r2SCAN meta-GGA run on Ta3VB4 in Pmm2 finished: volume = 10.7 Å³ per atom
MACE-MPA-0 (machine-learned potential) run on Pt6FeCo5 in Immm finished: volume = 14.0 Å³ per atom
r2SCAN meta-GGA run on ordered Ge2.5Si2.5C in Cm finished: volume = 17.6 Å³ per atom
MS-PBEl run on ordered Al0.875In0.125As in P-3m1 finished: reflectance at 589 nm = 59.32 %, refractive index at 589 nm = 4.259, extinction coefficient at 589 nm = 3.770, refractive index at 193 nm = 0.932, extinction coefficient at 193 nm = 2.838
WC run on ordered Hf0.75Ti0.25P in P3m1 finished: calculated band gap = 0.00 eV
N12 run on C2N2Se4 in P21/c finished: electron effective mass = 1.58 electron masses
DFT-LDA run on Sn3P4 in P-43m, +1.6% biaxial strain in the (111) plane finished: volume = 24.5 Å³ per atom
HISS run on Nb2ZnSe6 in C2/m finished: calculated band gap = 0.00 eV